Simulation summary

At the r²SCAN level, C₆NbTa₅ (space group P3̄m1) shows a density of electronic states g(E) within roughly 0.4 eV on either side of the Fermi level of 0.309 states/eV per atom.
At the PBE+D3 level, AlAs₃B₂ (space group P6̄m2) shows a density of electronic states g(E) within roughly 0.4 eV on either side of the Fermi level of 0.262 states/eV per atom.
According to LDA, AgHf₂ (space group Cmmm) has a density of electronic states g(E) within roughly 0.4 eV on either side of the Fermi level of 1.169 states/eV per atom.
At the GGA-PBE level, NbO₈Ti₃ (space group C2/m) ((001) in-plane biaxial strain of +2.4%, no out-of-plane cell relaxation) (remark: doubtful: the average over energy may be far from the value at the Fermi level itself, and can even change the other way) shows a density of electronic states g(E) within roughly 0.4 eV on either side of the Fermi level of 0.362 states/eV per atom and a DOS spin polarization near E_F of 40.97 %.
At the GGA-PBE level, MoO₉Se₂ (space group P3̄m1) (remark: doubtful) shows a density of electronic states g(E) within roughly 0.4 eV on either side of the Fermi level of 0.430 states/eV per atom.
According to r²SCAN, HfZr3Se8 (space group R-3m) has a density of electronic states g(E) within roughly 0.4 eV on either side of the Fermi level of 0.304 states/eV per atom.
At the GGA-PBE level, Fe9Pt2Ge (space group Cmmm) (-0.5% uniaxial strain along [100]) shows a density of electronic states g(E) within roughly 0.4 eV on either side of the Fermi level of 0.969 states/eV per atom, a DOS spin polarization near E_F of -39.45 %, a highest spin moment of any atom of 2.648 μ_B, a ΔE vs. the undeformed cell of 0.166 meV atom⁻¹ and a uniaxial stress (tension positive) of -0.851 GPa.
According to GGA-PBE, Al₃GaSc₂Si₄Ta₂ (space group C2) ((001) in-plane biaxial strain of -3%, no out-of-plane cell relaxation) has a density of electronic states g(E) within roughly 0.4 eV on either side of the Fermi level of 0.638 states/eV per atom, a ΔE vs. the undeformed cell of 30.50 meV atom⁻¹ and a half-trace of the in-plane stress tensor (compression negative) of -10.47 GPa.
At the WC level, Hf₅N₆Nb (space group P3̄m1) (+1% biaxial strain parallel to (0001)) shows a density of electronic states g(E) within roughly 0.4 eV on either side of the Fermi level of 0.322 states/eV per atom.
According to r²SCAN, HfNb₂O₈Zr (space group Pmm2) (remark: doubtful: the average over energy may be far from the value at the Fermi level itself, and can even change the other way) has a density of electronic states g(E) within roughly 0.4 eV on either side of the Fermi level of 0.509 states/eV per atom.
According to GGA-PBE, Mn₂Se₄Zn (space group Fd3̄m) has a density of electronic states g(E) within roughly 0.4 eV on either side of the Fermi level of 0.413 states/eV per atom, a DOS spin polarization near E_F of 61.85 % and a highest spin moment of any atom of 4.090 μ_B.
At the LDA level, GeSiTi (space group C2/m) ((001) in-plane biaxial strain of +2.4%, no out-of-plane cell relaxation) shows a density of electronic states g(E) within roughly 0.4 eV on either side of the Fermi level of 0.356 states/eV per atom, a ΔE vs. the undeformed cell of 15.01 meV atom⁻¹ and a half-trace of the in-plane stress tensor (compression negative) of 6.490 GPa.
According to r²SCAN, Si₄Ti₃Zr (space group P2₁/m) (under uniaxial strain of +2.25% in the [010] direction, other dimensions fixed) (remark: doubtful: the average over energy may be far from the value at the Fermi level itself, and can even change the other way) has a density of electronic states g(E) within roughly 0.4 eV on either side of the Fermi level of 0.370 states/eV per atom.
According to r²SCAN, O₈Ru₂TaV (space group Cmm2) has a density of electronic states g(E) within roughly 0.4 eV on either side of the Fermi level of 0.396 states/eV per atom.
At the GGA-PBE level, FeGa₈Lu₂ (space group P4/mmm) shows a density of electronic states g(E) within roughly 0.4 eV on either side of the Fermi level of 0.413 states/eV per atom.
At the GGA-PBE level, As₄Cu₁₂S₁₃ (space group I4̄3m) shows a density of electronic states g(E) within roughly 0.4 eV on either side of the Fermi level of 0.337 states/eV per atom.
According to GGA-PBE, Bi2Te (space group P-3m1) (+1.5% biaxial strain in the (0001) plane) (remark: doubtful) has a density of electronic states g(E) within roughly 0.4 eV on either side of the Fermi level of 0.563 states/eV per atom.
According to GGA-PBE, Ir₂O₇Sr₃ (space group C2/m) (remark: doubtful) has a density of electronic states g(E) within roughly 0.4 eV on either side of the Fermi level of 0.525 states/eV per atom.
According to WC, Fe₂MnNi₇Pt₂ (space group Pmmm) has a density of electronic states g(E) within roughly 0.4 eV on either side of the Fermi level of 0.890 states/eV per atom, a DOS spin polarization near E_F of -33.18 % and a highest spin moment of any atom of 3.459 μ_B.
At the RPBE level, CoO₄Ru₂ (space group Fd3̄m) (remark: doubtful) shows a density of electronic states g(E) within roughly 0.4 eV on either side of the Fermi level of 1.315 states/eV per atom.
According to LDA, TaAl5 (space group R-3c) (+2.25% uniaxial strain along [0001], other dimensions held) has a density of electronic states g(E) within roughly 0.4 eV on either side of the Fermi level of 0.297 states/eV per atom and a uniaxial stress (tension positive) of 5.822 GPa.
At the GGA-PBEsol level, GeMoSi₇W₃ (space group Cm) (+1.2% biaxial strain parallel to (001)) shows a density of electronic states g(E) within roughly 0.4 eV on either side of the Fermi level of 0.146 states/eV per atom, a ΔE vs. the undeformed cell of 6.107 meV atom⁻¹ and a half-trace of the in-plane stress tensor (compression negative) of 5.971 GPa.
At the GGA-PBEsol level, CdIMnP (space group Cm) (+1% biaxial strain parallel to (001)) shows a density of electronic states g(E) within roughly 0.4 eV on either side of the Fermi level of 0.414 states/eV per atom, a highest spin moment of any atom of 3.170 μ_B, a ΔE vs. the undeformed cell of 0.581 meV atom⁻¹ and a half-trace of the in-plane stress tensor (compression negative) of 0.382 GPa.
At the LAK level, Co₃LiMg₂O₈ (space group R3m) (remark: doubtful) shows a density of electronic states g(E) within roughly 0.4 eV on either side of the Fermi level of 0.529 states/eV per atom and a DOS spin polarization near E_F of 14.20 %.